First-principles data

acetylacetone (enol) adsorbed on hydroxylated tetragonal SrTiO3(001), SrO-ended, with 3.3 OH that bridge two Sr and 3.3 lattice OH per nm², coverage 0.83 per nm², reacted: split into C5H7O2 (on Sr) and H (on O), 1 O-H bond opened | RPBE-D3//r2SCAN+rVV10 (remark: not checked against measurements; the real surface's reconstruction is left out; the surface is metastable, as it has a lower form; other products may be lower) | reactive adsorption energy from the gas (negative if exothermic) -1.76 eV
GaMe3 adsorbed on bare GaP(110), coverage 0.80 per nm², reacted: split into GaC2H6 (on P) and CH3 (on Ga), 1 Ga-C bond opened | r2SCAN+rVV10 (remark: this method missed its lab check; other products may be lower) | reactive adsorption energy from the gas (negative if exothermic) -1.59 eV
hexafluorobutadiene adsorbed on hydroxylated monoclinic HfO2(001), with 7.6 bridging OH per nm², coverage 0.95 per nm², reacted: C4HF6 (with H from the surface, on Hf and O) | r2SCAN+rVV10 (remark: not checked against measurements; other products may be lower) | reactive adsorption energy from the gas (negative if exothermic) -1.65 eV
CF₃COOH adsorbate on a bare m-ZrO₂(-111) slab, coverage 0.75 per nm², reacted: split into C2O2F3 (on Zr) and H (on O), 1 O-H bond opened | HSE06-D3//r2SCAN+rVV10 (remark: not checked against measurements; other products may be lower) | reactive adsorption energy from the gas (negative if exothermic) -2.84 eV
Si₂H₆ adsorbate on a bare β-Si₃N₄(0001) slab, coverage 0.67 per nm², reacted: split into SiH2 (on N and Si), H (on Si) and SiH3 (on N and Si), 1 Si-H and 1 Si-Si bonds opened | HSE06-D3//r2SCAN+rVV10 (remark: not checked against measurements; the surface is metastable, as it has a lower form; other products may be lower) | reactive adsorption energy from the gas (negative if exothermic) -7.17 eV
O₂ adsorption complex on clean Ru(10-10), coverage 1.09 per nm², reacted: split into 2 × O (on Ru), 1 O-O bond opened | RPBE (remark: the same calculation in r2SCAN+rVV10 missed its lab check; other products may be lower) | reactive adsorption energy from the gas (negative if exothermic) -4.87 eV
W(NtBu)2(NMe2)2 adsorbed on bare TiN(111), ending in Ti, coverage 0.68 per nm², reacted: split into WC10H24N3 (on Ti), C2H5N (on Ti) and H (on Ti), 1 W-N and 1 C-H bonds opened | rev-vdW-DF2 (remark: the same calculation in r2SCAN+rVV10 missed its lab check; other products may be lower) | reactive adsorption energy from the gas (negative if exothermic) -7.77 eV
hexafluoroacetylacetone (enol) adsorbed on GaN(0001), with NH2 on three in four of the top Ga atoms and NH3 on the rest, coverage 0.95 per nm², reacted: split into C5HO2F6 (unbound) and H (on N), 1 O-H bond opened | RPBE-D3//r2SCAN+rVV10 (remark: not checked against measurements; the slab has an unscreened polarization field; other products may be lower) | reactive adsorption energy from the gas (negative if exothermic) -1.25 eV
HNMe2 adsorbed on AlN(0001), with OH on three in four of the top Al atoms and H2O on the rest, coverage 1.00 per nm², reacted: C2H8N (with H from the surface, unbound) | r2SCAN+rVV10 (remark: not checked against measurements; the slab has an unscreened polarization field; the surface is metastable, as it has a lower form; other products may be lower) | reactive adsorption energy from the gas (negative if exothermic) -1.14 eV
ZrCl₄ on clean IrO₂(110), coverage 0.83 per nm², reacted: split into ZrCl3 (on Ir and O) and Cl (on Ir), 1 Zr-Cl bond opened | vdW-DF2 (remark: the same calculation in r2SCAN+rVV10 missed its lab check; the thin slab distorts; other products may be lower) | reactive adsorption energy from the gas (negative if exothermic) -4.26 eV
Hf(NEtMe)4 adsorbed on Ge(100)-(2×1), with one OH and one H on each dimer, and every OH on the same side of the row, coverage 0.39 per nm², reacted: HfC12H33N4 (with H from the surface, on O) | RPBE-D3//r2SCAN+rVV10 (remark: not checked against measurements; other products may be lower) | reactive adsorption energy from the gas (negative if exothermic) -2.18 eV
Si2Cl6 adsorbed on bare Si0.5Ge0.5(100), with buckled dimers (p(2×2)), coverage 0.82 per nm², reacted: split into Si2Cl5 (on Ge) and Cl (on Si), 1 Si-Cl bond opened | HSE06-D3//r2SCAN+rVV10 (remark: the same calculation in r2SCAN+rVV10 missed its lab check; one random arrangement of the alloy; other products may be lower) | reactive adsorption energy from the gas (negative if exothermic) -2.78 eV
Hf(NEtMe)4 adsorbed on hydroxylated rutile SnO2(110), with 4.7 terminal OH and 4.7 bridging OH per nm², coverage 0.58 per nm², reacted: HfC12H33N4 (with H from the surface, on O) | HSE06-D3//r2SCAN+rVV10 (remark: not checked against measurements; depends on the slab's thickness; other products may be lower) | reactive adsorption energy from the gas (negative if exothermic) -2.30 eV
XeF2 adsorbed on Si(111), with one Cl on each top Si atom, coverage 0.87 per nm², reacted: split into Xe (unbound) and 2 × F (on Si), 2 Xe-F bonds opened | HSE06-D3//r2SCAN+rVV10 (remark: not checked against measurements; other products may be lower) | reactive adsorption energy from the gas (negative if exothermic) -4.67 eV
SiH2(NHtBu)2 adsorbed on hydroxylated bixbyite In2O3(111), with 3.4 bridging OH per nm², coverage 0.56 per nm², reacted: split into SiC8H21N2 (on O) and H (on O), 1 Si-H bond opened | rev-vdW-DF2//r2SCAN+rVV10 (remark: not checked against measurements; electrons probably enter the slab's conduction band, so it's sensitive to the cell and method; other products may be lower) | reactive adsorption energy from the gas (negative if exothermic) -2.42 eV
HBr adsorbed at the bare (1-102) face of α-Al₂O₃, coverage 0.82 per nm², reacted: split into Br (on Al) and H (on O), 1 Br-H bond opened | HSE06-D3//r2SCAN+rVV10 (remark: not checked against measurements; other products may be lower) | reactive adsorption energy from the gas (negative if exothermic) -2.13 eV
EtOH adsorbed on bare anatase TiO2(001), coverage 0.78 per nm², reacted: split into C2H5O (on Ti) and H (on O), 1 O-H bond opened | ωB97M-V//r2SCAN+rVV10 (remark: the real surface's reconstruction is left out; the surface is metastable, as it has a lower form; other products may be lower) | reactive adsorption energy from the gas (negative if exothermic) -2.33 eV
SiHMe3 adsorbed on bare hexagonal La2O3(0001), coverage 0.83 per nm², reacted: split into SiC3H9 (on O) and H (on La), 1 Si-H bond opened | r2SCAN+rVV10 (remark: not checked against measurements; other products may be lower) | reactive adsorption energy from the gas (negative if exothermic) -0.78 eV
O₂ adsorbed on As-S dimer-terminated GaAs(100)-(2×2), coverage 0.78 per nm², reacted: split into 2 × O (on As and Ga), 1 O-O bond opened | HSE06-D3//r2SCAN+rVV10 (remark: not checked against measurements; other products may be lower) | reactive adsorption energy from the gas (negative if exothermic) -3.18 eV
HBr on clean InAs(110), coverage 0.64 per nm², reacted: split into Br (on In) and H (on As), 1 Br-H bond opened | rev-vdW-DF2//r2SCAN+rVV10 (remark: the same calculation in r2SCAN+rVV10 missed its lab check; other products may be lower) | reactive adsorption energy from the gas (negative if exothermic) -1.10 eV
SiMe3(NMe2) adsorbed on bare rutile GeO2(110), coverage 0.93 per nm², reacted: split into SiC3H9 (on O) and C2H6N (on Ge), 1 Si-N bond opened | ωB97M-V//r2SCAN+rVV10 (remark: not checked against measurements; depends on the slab's thickness; other products may be lower) | reactive adsorption energy from the gas (negative if exothermic) -2.44 eV
SiHMe3 adsorbed on hydroxylated wurtzite ZnO(0001), with 5.6 bridging OH per nm², coverage 0.92 per nm², reacted: split into SiC3H9 (on O) and H (on Zn), 1 Si-H bond opened | ωB97M-V//r2SCAN+rVV10 (remark: not checked against measurements; the slab has an unscreened polarization field; other products may be lower) | reactive adsorption energy from the gas (negative if exothermic) -1.51 eV
GaEt3 adsorbed on fluorinated β-Ga2O3(010), with 2.9 terminal F and 8.7 bridging F per nm², coverage 0.73 per nm², reacted: split into GaC4H10 (on F) and C2H5 (on Ga), 1 Ga-C bond opened | ωB97M-V//r2SCAN+rVV10 (remark: not checked against measurements; the surface is metastable, as it has a lower form; other products may be lower) | reactive adsorption energy from the gas (negative if exothermic) -3.03 eV
HBr on clean TaC(100), coverage 0.78 per nm², reacted: split into Br (on Ta) and H (on Ta), 1 Br-H bond opened | rev-vdW-DF2 (remark: the same calculation in r2SCAN+rVV10 missed its lab check) | reactive adsorption energy from the gas (negative if exothermic) -1.67 eV
MeOH adsorbed on bare diamond(100), with symmetric dimers (2×1), coverage 0.99 per nm², reacted: split into CH3O (on C) and H (on C), 1 O-H bond opened | RPBE-D3//r2SCAN+rVV10 (remark: the same calculation in r2SCAN+rVV10 missed its lab check; other products may be lower) | reactive adsorption energy from the gas (negative if exothermic) -3.15 eV
XeF₂* on bixbyite Y₂O₃(111) fluorinated with 3.1 bridging F per nm², coverage 0.52 per nm², reacted: split into Xe (on Y) and 2 × F (on Y), 2 Xe-F bonds opened | ωB97M-V//r2SCAN+rVV10 (remark: not checked against measurements; other products may be lower) | reactive adsorption energy from the gas (negative if exothermic) -3.86 eV
CF₂ adsorbed on an α-cristobalite SiO₂(101) slab carrying 4.9 OCH₃ per nm², coverage 0.61 per nm², reacted: C2H3F2 (with CH3 from the surface, on O) | HSE06-D3//r2SCAN+rVV10 (remark: not checked against measurements; other products may be lower) | reactive adsorption energy from the gas (negative if exothermic) -3.69 eV
WOCl₄ adsorption complex on clean Rh(111), coverage 1.01 per nm², reacted: split into WOCl2 (on Rh) and 2 × Cl (on Rh), 2 W-Cl bonds opened | vdW-DF2 (remark: the same calculation in r2SCAN+rVV10 missed its lab check; other products may be lower) | reactive adsorption energy from the gas (negative if exothermic) -2.63 eV
AlEt3 adsorbed on W(110), with half a layer of O in threefold hollows (2×1), coverage 0.88 per nm², reacted: split into AlC4H10 (on O) and C2H5 (on W), 1 Al-C bond opened | rev-vdW-DF2 (remark: not checked against measurements; counts from the monomer, though the vapour can be largely dimers; other products may be lower) | reactive adsorption energy from the gas (negative if exothermic) -2.39 eV
B₂H₆ on clean Cu₂O(111), coverage 0.81 per nm², reacted: 1 of its B on 1 Cu, 1 of its B on 1 O, 2 of its H on 1 Cu, rearranged, and in the adsorbate 1 B-H bond opened | ωB97M-V//r2SCAN+rVV10 (remark: not checked against measurements; other products may be lower) | reactive adsorption energy from the gas (negative if exothermic) -1.72 eV
cobalt precursor CCTBA adsorbed on a clean tantalum (110) surface, coverage 0.81 per nm², reacted: split into Co2C12H9O6 (on Ta) and H (on Ta), 1 C-H bond opened | r2SCAN+rVV10 (remark: this method missed its lab check; other products may be lower) | reactive adsorption energy from the gas (negative if exothermic) -13.29 eV
N₂H₄ adsorption complex on clean Ti(0001), coverage 0.84 per nm², reacted: split into 2 × NH2 (on Ti), 1 N-N bond opened | rev-vdW-DF2 (remark: the same calculation in r2SCAN+rVV10 missed its lab check; the program warned about an electronic state; other products may be lower) | reactive adsorption energy from the gas (negative if exothermic) -5.39 eV